DFT results

Task: estimate the LC-ωPBE-D3(BJ)/SMD//B3LYP-D4 with no outer waters result for the aqueous conversion of [CoF5(H2O)]²⁻ (octahedral, singlet) to [CoF5(H2O)]²⁻ (octahedral, quintet) (remark: not checked against measurements; a species may have a lower form).
Answer: change in standard Gibbs free energy at 25 °C -21.9 kJ mol⁻¹

Task: estimate the r2SCAN-D4/SMD//B3LYP-D4 with no outer waters result for the aqueous conversion of [ZnCl2(H2O)2] (tetrahedral, singlet) to [ZnCl2(H2O)3] (trigonal bipyramidal, singlet) (H₂O(l) used to balance the equation) (remark: not checked against measurements).
Answer: change in standard Gibbs free energy at 25 °C 0.9 kJ mol⁻¹

Task: estimate the ωB97M-V/SMD//B3LYP-D4 with no outer waters result for the aqueous conversion of [Ta(C7H5O2)(OH)4(H2O)] (distorted octahedral, singlet, ligand bound by 1 carboxyl O) to [Ta(C7H5O2)(OH)4] (octahedral, singlet, ligand bound by 2 carboxyl O) (balanced by liquid water; ligand, in any protonation state: benzoate) (remark: not checked against measurements).
Answer: change in standard Gibbs free energy at 25 °C 7.0 kJ mol⁻¹

Task: estimate the LC-ωPBE-D3(BJ)/SMD//B3LYP-D4 with no outer waters result for the aqueous conversion of [In(C2H3N3)(OH)(H2O)4]²⁺ (octahedral, singlet, ligand bound by 1 ring N, protonated at ring N) to [In(C2H3N3)(OH)(H2O)5]²⁺ (pentagonal bipyramidal, singlet, ligand bound by 1 ring N, protonated at ring N) (balanced by liquid water; ligand, in any protonation state: 1,2,4-triazole) (remark: not checked against measurements).
Answer: change in standard Gibbs free energy at 25 °C 13.6 kJ mol⁻¹

Task: estimate the LC-ωPBE-D3(BJ)/SMD//B3LYP-D4 with no outer waters result for the aqueous conversion of [Co(NH3)2(H2O)4]²⁺ (octahedral, quartet) to [Co(NH3)2(H2O)3]²⁺ (trigonal bipyramidal, quartet) (H₂O(l) used to balance the equation) (remark: not checked against measurements).
Answer: change in standard Gibbs free energy at 25 °C 3.8 kJ mol⁻¹

Task: estimate the r2SCAN-D4/SMD//B3LYP-D4 with no outer waters result for the aqueous conversion of [SbF2(OH)3]²⁻ (roughly square pyramidal, singlet) to [SbOF2(OH)]²⁻ (seesaw, singlet) (balanced by liquid water) (remark: not checked against measurements).
Answer: change in standard Gibbs free energy at 25 °C 19.1 kJ mol⁻¹

Q: What does ωB97M-V/SMD//B3LYP-D4 with no outer waters give for the aqueous conversion of [Bi(C6H5N3)(H2O)8]³⁺ (tricapped trigonal prismatic, singlet, ligand bound by 1 ring N, protonated at ring N) to [Bi(C6H5N3)(H2O)6]³⁺ (capped trigonal prismatic, singlet, ligand bound by 1 ring N, protonated at ring N) (balanced by liquid water; ligand, in any protonation state: benzotriazole) (remark: not checked against measurements)?
A: The change in standard Gibbs free energy at 25 °C is 5.9 kJ mol⁻¹.

Task: estimate the LC-ωPBE-D3(BJ)/SMD//B3LYP-D4 with no outer waters result for the aqueous conversion of [Ga(C2H3O2)(H2O)5]²⁺ (octahedral, singlet, ligand bound by 1 carboxyl O) to [Ga(C2H3O2)(H2O)4]²⁺ (octahedral, singlet, ligand bound by 2 carboxyl O) (balanced by liquid water; ligand, in any protonation state: acetate) (remark: not checked against measurements).
Answer: change in standard Gibbs free energy at 25 °C 12.4 kJ mol⁻¹